First-principles data

compound	symmetry	functional	result
Lu2CdO4	Fd-3m	HSE06	computed least direct gap 3.83 eV; computed band gap with spin-orbit coupling 3.80 eV
KMg4Al9Si9O36	P1, no. 1	HSE06	computed least direct gap 5.82 eV
Rb2ZnSnSe4	I-42m, no. 121	HSE06	computed least direct gap 2.76 eV; computed band gap with spin-orbit coupling 2.62 eV
BaW2O6	C2/m	HSEsol	computed least direct gap 2.52 eV; computed band gap with spin-orbit coupling 2.41 eV; density 7.54 g/cm³; energy above competing phases 46 meV/atom
La3Cu3Bi4	I-43d, no. 220	HSE06	computed least direct gap 0.60 eV; computed band gap with spin-orbit coupling 0.27 eV
BaHgO2	R-3m, no. 166	HSE06	computed least direct gap 4.02 eV; computed band gap with spin-orbit coupling 3.94 eV
hexagonal YGaO3	P63cm, no. 185	HSE06	computed least direct gap 4.73 eV
Zr3GeO8	I-42m, no. 121	r²SCAN	computed least direct gap 4.77 eV
CdZn2S3	Cmc21	HSE06	computed least direct gap 2.95 eV; computed band gap with spin-orbit coupling 2.93 eV
Cr8O21	P-1	HSE06	computed least direct gap 2.59 eV
Li8As2Se	R-3m, no. 166	HSE06	computed least direct gap 2.62 eV; computed band gap with spin-orbit coupling 1.87 eV
BiSbSeBr	R-3m, no. 166	HSE06	computed least direct gap 0.53 eV; computed band gap with spin-orbit coupling 0.00 eV